With r2SCAN+rVV10, we obtain for one Cl2 molecule in amorphous GeSe2 (at one cell's lowest site, centred 3.47 Å from the nearest atom of the undisturbed glass, closest contact Cl to Se 2.85 Å, at rest) (remark: a learned potential made the glass; for the intact gas, which may also react with the glass) a rigid-host harmonic ω_max of the guest of 370 cm-1, a harmonic wavenumber ν̃ of the 2nd highest guest mode in a rigid glass matrix of 140 cm-1, a 3rd highest harmonic vibrational wavenumber of the guest in the rigid glass of 120 cm-1, a guest harm. vib. freq. (4th highest, glass fixed) of 90 cm-1, a guest harm. vib. freq. (5th highest, glass fixed) of 70 cm-1 and a guest harm. vib. freq. (6th highest, glass fixed) of 50 cm-1.